Calculated properties

Compound	Symmetry	System	Functional	Remark	Result
Ni3Mo	Pmmm, No. 47	cell parameters taken from MoPt3	PET-OMat-S (machine-learned potential)	-	lowest q = 0 optical phonon frequency ν_opt (minus sign if imaginary) -68.65 1/cm
Mg2NaRbP2	P4mm, No. 99	-	r2SCAN	-	electron effective mass 0.24 m_0
GaMn2C	C2/m, No. 12	-	PBEsol	doubtful: it relaxed to a cell whose proportions differ from the given one's by over 8%	net magnetization 0.8 μ_B/atom
Zr2CO	P4/mmm, No. 123	-	PBEsol	-	density of states within about 0.2 eV of the Fermi energy 0.358 states/eV per atom; ⟨vF⟩ 7.492 10⁵ m/s; shear modulus (VRH average) 140.0 GPa; Hill Young's modulus EH 350.9 GPa; elastic stiffness constant C11 406.9 GPa; elastic stiffness constant C12 212.2 GPa
InAl3Ni2	Pn-3m, No. 224	-	MS2	doubtful: it includes the strain energy of another functional's geometry	mixing enthalpy with respect to Fm-3m NiIn2 and Fm-3m NiAl2 55.72 meV/atom
RuAuCaSi2	I-4m2, No. 119	-	PBEsol	-	ΔEf -0.6 eV per atom
Zn2AgMg	Cmmm, No. 65	-	r2SCAN	-	lattice parameter a 5.669 Å; unit cell dimension b 7.645 Å; c-axis lattice parameter 3.020 Å; theoretical density 6.671 g cm⁻³; nearest-neighbor distance averaged over all atoms 2.818 Å
Pt2Mo	Immm, No. 71	under biaxial strain of +1.6% in the (100) plane, other dimensions fixed	MEAM (force field)	without LO-TO splitting	ω_max(Γ) 169 1/cm
TeS2	R-3m	-	PET-OMat-S+D3(BJ) (machine-learned potential)	-	cell volume per atom 24 A^3/atom
Cd2Pb3S3Se2	Imm2	-	r2SCAN	without LO-TO splitting	ω_max(Γ) 250 1/cm
NbRu3RhAl3	Amm2	-	PBEsol	-	cell volume per atom 14 A^3/atom
SnCd4S5	I4/mmm, No. 139	-	PET-MAD-S 1.6 (machine-learned potential)	-	ΔEf -0.7 eV per atom